r²SCAN predicts that a scandium–oxygen divacancy (VSc–VO) in cubic scandium(III) oxide [Ia-3] (-1 charge state, on the scandium site with 6 oxygen neighbors between 2.08 and 2.16 Å) (remark: such values missed their lab check, which had only other elements) has a Sc 2p EB(defective) − EB(pristine) in the initial-state picture for an atom 4.1 Å from the defect centre of -0.75 eV.